DFT results

Zn2Cr3GaSe8 (space group R-3m, rhombohedral), neutral native Ga interstitial (Ga(i)), 28 atoms per supercell, pure elements as reference by r²SCAN+rVV10 (remark: not the ground state) => formation energy E_f 2.07 eV
Cd6ZnSe3Te4 (space group P1, triclinic), neutral Se antisite on the Te site (SeTe) (site 2 of 4), 28 atoms per supercell, pure elements as reference by optB88-vdW (remark: doubtful: it includes the strain energy of another functional's geometry) => formation energy E_f -0.52 eV